{"formula": "L12 Fe3Pt", "sg": "No. 221", "xc": "LDA", "electronic DOS in a window of about ±0.2 eV centered on the Fermi energy [states/eV per atom]": 1.695, "average Fermi velocity [10⁵ m/s]": 2.685, "spin polarization around the Fermi energy [%]": 23.50, "highest spin magnetic moment among all atomic sites [μ_B]": 1.982, "experiment": "ordered moment = 2.7 μB (ordered fcc, for Fe)"}